Simulation summary

[r²SCAN] Y2NiSn4 (Amm2, No. 38): ratio of absorption cross-section to particle volume for a small sphere suspended in water at wavelengths of 400 to 700 nm = 14 μm²/μm³, ratio of absorption cross-section to particle volume for a small sphere suspended in water at wavelengths of 700 to 1350 nm = 5.5 μm²/μm³
[r²SCAN] Sr2Pd2Ga3 (C2/m, No. 12): formation energy from the elements = -0.64 eV/atom
[r²SCAN] CrRh2Ir5 (I4/mmm, No. 139): average volume per atom = 13.9 A^3/atom
[r2SCAN+rVV10] SrRhSn (P4/nmm, No. 129): PDOS(EF) of strontium 4d orbitals per eV per atom of Sr = 0.65, PDOS(EF) of rhodium 4d orbitals per eV per atom of Rh = 0.65, PDOS(EF) of tin 5s orbitals per eV per atom of Sn = 0.018, PDOS(EF) of tin 5p orbitals per eV per atom of Sn = 0.48
[r2SCAN+rVV10] Rb2LaPmSe4 (P2/m): CBM effective mass = 0.62 m₀
[r²SCAN] BiSc5Se4 (Immm, No. 71): ratio of absorption cross-section to particle volume for a small sphere suspended in water at wavelengths of 400 to 700 nm = 20 μm²/μm³, ratio of absorption cross-section to particle volume for a small sphere suspended in water at wavelengths of 700 to 1350 nm = 18 μm²/μm³
[r2SCAN+rVV10] Hg3Ta2(SO4)F10 (Fdd2, No. 43): average Bader charge of Hg = 0.58 e, average Bader charge of Ta = 3.26 e, average Bader charge of S = 4.12 e, average Bader charge of O = -1.38 e, average Bader charge of F = -0.69 e
[HSE] BaCu3Mn4O12 (Im-3, No. 204): largest unsigned sphere-projected magnetic moment among manganese sites = 2.77 Bohr magnetons, largest unsigned sphere-projected magnetic moment among copper sites = 0.75 Bohr magnetons, largest unsigned sphere-projected magnetic moment among oxygen sites = 0.10 Bohr magnetons
[r²SCAN] Pd3Cu (I4/mmm, No. 139): B0 = 178 GPa
[r2SCAN+U] FeNbO4 (Pnc2, No. 30): energy above the hull (EAH) = 12 meV atom⁻¹, D_calc = 5.38 g/cm^3
[r2SCAN+rVV10] C9H7BrN2O4 (P21, No. 4): formation energy from the elements = -0.22 eV/atom
[r²SCAN] La3MnGaSe7 (P63): ⟨μ_spin(Mn)⟩ including induced moments = 4.93 Bohr magnetons
[r²SCAN] Nb5Pt4Zn (P4/mmm, No. 123): reflectance at 450 nm = 55 %, reflectance at 550 nm = 60 %, reflectance at 633 nm = 63 %, reflectance at 650 nm = 63 %
[r²SCAN] MgZrPdCu (F-43m): reflectance dip wavelength = 410 nm, reflectance at the dip minimum = 37 %
[r²SCAN] devitrite (Na2Ca3Si6O16): electron m* at 17° relative to [111] = 0.51 m₀, me* at 19° from a = 0.54 m₀, me* (21° from [001]) = 0.56 m₀
[r²SCAN] Sr5Zn5Ga2 (C2/m, No. 12): B0 = 28 GPa
[r²SCAN] Ac2IrO6 (P21/c, No. 14): formation energy from the elements = -2.48 eV/atom
[r²SCAN] HfNb3Mn4 (P4/mmm, No. 123): formation energy from the elements = 0.01 eV/atom
[r²SCAN] CaMg3Al2 (C2/m): absorptive part of the interband relative permittivity at 0.5 eV = 68, absorptive part of the interband relative permittivity at 0.75 eV = 54, absorptive part of the interband relative permittivity at 1 eV = 59, absorptive part of the interband relative permittivity at 1.25 eV = 50, absorptive part of the interband relative permittivity at 1.5 eV = 39, absorptive part of the interband relative permittivity at 2 eV = 25
[r²SCAN] Mn6Co5Ge (Cmmm): magnetization M = 2.21 μB/atom
[r2SCAN+rVV10 shifted to the HSE06 gap] SbBO3 (C2/c, No. 15): E_onset (direct absorption, α = 1/μm) = 4.78 eV, calculated absorption threshold measured from the band-gap energy = 0.02 eV, E_onset (direct absorption, α = 10/μm) = 4.89 eV, α_direct at λ = 589 nm = 0.00 per μm, ideal solar cell efficiency for a 0.5 μm thick absorber with direct absorption only = 0.0 %
[r²SCAN] YOF (Pnma, No. 62): bulk/shear modulus ratio = 2.02, P-wave velocity VP = 6.90 km s⁻¹, shear wave velocity = 3.77 km s⁻¹, mean sound speed = 4.21 km s⁻¹, Debye temperature = 532 K, κph,min = 1.5 W/m-K
[r²SCAN] Ti2AlSb3 (P-4m2, No. 115): CIELAB lightness = 76, CIELAB a* = 1, b* (CIELAB color) = -2, chroma C* = 2
[r²SCAN] Rb3PbMg2Cl9 (P-3m1, No. 164): r2SCAN band gap before spin-orbit correction = 4.58 eV
[r²SCAN] ScTiCoRu (P4mm) (remark: metallic, and in good metals electrons carry most of the heat): bulk/shear modulus ratio = 1.84, P-wave velocity VP = 6.14 km s⁻¹, shear wave velocity = 3.45 km s⁻¹, mean sound speed = 3.84 km s⁻¹, Debye temperature = 464 K, κph,min = 1.2 W/m-K
[r2SCAN+rVV10] cubic K2TeBr6: energy separation between the two highest valence bands = 0.47 eV
[r²SCAN] Sr4IrGa (C2/c, No. 15): average atomic basin volume of strontium from Bader analysis = 25.1 Å3, average atomic basin volume of iridium from Bader analysis = 38.3 Å3, average atomic basin volume of gallium from Bader analysis = 65.1 Å3
[r²SCAN] YCuGa (P63/mmc, No. 194): absorptive part of the interband relative permittivity at 3 eV = 5.3, absorptive part of the interband relative permittivity at 5 eV = 10
[r²SCAN] Sr3Pd2In9 (Immm, No. 71): bandwidth of hyperbolic dispersion = 0.00 eV, average interband ε₂ between 800 and 2500 nm = 45
[r²SCAN] SrAg4Sn (F-43m, No. 216): average Bader charge of Sr = 1.37 e, average Bader charge of Ag = -0.25 e, average Bader charge of Sn = -0.36 e
[r2SCAN shifted to the HSE06 gap] Zr(Se2O5)(SeO4) (Cc, No. 9): E_onset (direct absorption, α = 1/μm) = 4.98 eV, calculated absorption threshold measured from the band-gap energy = 0.05 eV, E_onset (direct absorption, α = 10/μm) = 5.22 eV, α_direct at λ = 589 nm = 0.00 per μm, ideal solar cell efficiency for a 0.5 μm thick absorber with direct absorption only = 0.0 %
[r²SCAN] LaSc2Pd4Al (R-3m, No. 166) (remark: metallic, and in good metals electrons carry most of the heat): bulk/shear modulus ratio = 2.83, P-wave velocity VP = 4.13 km s⁻¹, shear wave velocity = 2.02 km s⁻¹, mean sound speed = 2.27 km s⁻¹, Debye temperature = 252 K, κph,min = 0.63 W/m-K